Computed values

Within r²SCAN, a trigonal CaZn2OS2(11-20) slab [P3m1, No. 156] is found to have an IP of 5.7 eV. Within r2SCAN+rVV10, a (100) slab of orthorhombic NbON (niobium oxynitride) [Pbca, No. 61] is found to have an IP of 7.0 eV. Within r²SCAN, a triclinic Cs4Sc2S5(1-10) slab [P-1, No. 2] is found to have an IP of 4.1 eV. Within r²SCAN, an orthorhombic Na2Cd3SnO6(010) slab [Fddd, No. 70] is found to have an IP of 4.7 eV. A (0001) slab of trigonal PbNb2O6 (lead metaniobate) [P-31c, No. 163] was studied in r²SCAN, where its IP equals 5.9 eV. The (10-10) surface of wurtzite AlSb [P63mc] was studied in r²SCAN, where its IP equals 5.0 eV. Measurements on AlSb (phase not stated) find an ionisation energy of 5.22 eV (photothreshold). a triclinic HgTi2O5(1-11) slab [P-1, No. 2] was studied in r²SCAN, where its IP equals 7.6 eV. a monoclinic PbSe4(001) slab [P2_1, No. 4] was studied in r2SCAN+rVV10, where its IP equals 5.1 eV. a trigonal ZnPdO3(0001) slab [P-31c, No. 163] was studied in r2SCAN+rVV10, where its IP equals 6.7 eV. Within r²SCAN, a rhombohedral YAgO2(01-12) slab [R-3m, No. 166] is found to have an IP of 5.2 eV. Within r²SCAN, a triclinic ScZr2TaO8(21-1) slab [P-1, No. 2] is found to have an IP of 7.1 eV. a rhombohedral AuScS2(01-12) slab [R-3m, No. 166] was studied in r²SCAN, where its IP equals 6.0 eV.